According to r2SCAN+rVV10, gold at an interstitial site in Ge4SeS3 (space group P-1) (an ordered alloy) has a Q_Bader(Au), q = +1 of -0.16 e and a Q_Bader(Au), q = -1 of -0.29 e.

At the ωB97X-D3(BJ) level, gaseous BMe2(CH2Ph)⁻ (doublet, rearranged, anion of: (benzyl)dimethylborane) (remark: the ion is at best metastable) shows a q_Hirshfeld(B) of 0.04 e and a Hirshfeld spin on B of 0.14.

At the optB86b-vdW on r2SCAN geometries level, Ga on Ta's site in Ta (space group Im-3m) (remark: not checked against measurements) shows a dissolution energy of Ga, referenced to bulk Ga of -0.13 eV.

At the LAK on r2SCAN geometries level, an H on metal at an O vacancy holding one H (charge -1; with two electrons trapped on metals) in amorphous mixed oxide of indium, gallium and zinc in the atomic proportions 2:1:3 (remark: such values missed their lab check, which had only other elements; a learned potential made the glass; most sites may ionize in a larger cell; some sites aren't minima in HSE06; some sites include a lasting rearrangement of the glass; most sites are probably less stable than at charge +1) shows a site-averaged ²H quadrupolar coupling magnitude abs(C_Q) over 5 sites bonded to 2 Zn of 0.052 MHz.

According to optB88-vdW//rev-vdW-DF2, the reaction Cu(dmap)2* → Cu(CH3N(CH3)CH2CH(CH2)O)(dmap)* + H* on Al-terminated θ-CuAl2(001) precovered with 2.7 CH3CH(CH2)CH3 per nm² (1.83 nm² cell, dmap: 1-dimethylamino-2-propoxide) (remark: the same calculation in rev-vdW-DF2 missed its lab check on clean surfaces' barriers; the surface itself rearranges; the layer rearranges into a higher form than its reference, and a lower one may exist; the search may have missed a lower arrangement of the layer; any barrier to entering the layer is left out) has an E_TS relative to the gas-phase reactant of -2.71 eV.

At the binary-encounter-Bethe (BEB) theory on G0W0 levels//ωB97X-D3(BJ) level, gaseous MoSCl2 (name: dichlorosulfidomolybdenum) (remark: not checked against measurements) shows an electron-impact ionization rate constant (Maxwellian EEDF, T_e = 2 eV) of 4.3e-16 m³/s, an electron-impact ionization rate constant (Maxwellian EEDF, T_e = 3 eV) of 3.7e-15 m³/s, an electron-impact ionization rate constant (Maxwellian EEDF, T_e = 5 eV) of 2.4e-14 m³/s and an electron-impact ionization rate constant (Maxwellian EEDF, T_e = 10 eV) of 1.2e-13 m³/s.

According to r2SCAN ΔSCF on HSE06 geometries, a Si atom (bonded to 1 H at 1.50 Å and 4 O at 1.68 to 1.76 Å; bonded to the added H; 3.3 Å into the amorphous SiO2 from the interface) at interstitial H (charge -1; 4.5 Å into the amorphous SiO2 from the interface) in a stack of SiO2/Si0.75Ge0.25(001) stack with the Si0.75Ge0.25 coherently strained to silicon (remark: atoms' shifts narrowly missed their lab check; one small model of the interface; the alloy is an ordered stand-in; the frozen core made Si's shifts 12% too large in test molecules) has a ΔE_B(Si 2p) relative to the same atom in the defect-free system of -2.09 eV.

According to rev-vdW-DF2, the band of the C-H stretch of CH3 bonded to three Mo (one mode per cell) at the reacting site after the step GaMe3 → GaMe2* + Me* on bare Mo(110) (1.1 nm² cell) (remark: the product may have lower forms) has an average bond length for the stretching mode of 1.117 Å.